Q: What does DFT-r2SCAN give for RbHo3Al10C10 in #11?
A: The ΔE_f is -0.37 eV atom⁻¹.